First-principles data

Compound & Symmetry & System & Method & Electron work function [eV] \\
\hline
WMo₂Al₈ & C2/m, #12 & (100) face, 9.0-Å-thick slab & DFT-HSE06 & 4.0 \\
Ag3Sn & I4/mmm & (100) surface, 8.4 Å film & MS0 & 4.3 \\
YSc₈ & I4/mmm, #139 & (110) face, 20.7-Å-thick slab & MS1 & 2.8 \\
Ti₅Ru₄Zn & P4/mmm, #123 & (101) face, 9.0-Å-thick slab & HISS & 3.5 \\
Co3PtPd2 & - & (100) film, about 11 Å thick (on the ordered crystal's own axes), with Ir for the outermost Pd & DFT-HSE06 & 4.9 \\
CuFeSb & R3m & (11-20) surface, 8.1 Å film & DFT-r2SCAN & 4.5 \\
PdAu2Cu2Zn2 & - & (001) film, about 12 Å thick (on the ordered crystal's own axes), with Cd for the outermost Au & DFT-r2SCAN & 4.0 \\
HfCoSi & Pnma, #62 & (010) face, 7.6-Å-thick slab & DFT-PBEsol & 4.4 \\
La3B2N4 & Immm & (100) surface, 3.6 Å film & DFT-r2SCAN & 2.6 \\
La₂Ni₂In & P4/mbm, #127 & (100) face, 11.3-Å-thick slab & DFT-r2SCAN & 2.6 \\
L12 Ni₃Ge & - & (111) face, 8.1-Å-thick slab & DFT-r2SCAN & 4.9 \\
Au4InGa2 & - & (10-11) film, about 11 Å thick (on the ordered crystal's own axes), with Si for the outermost Ga & DFT-HSE06 & 4.5 \\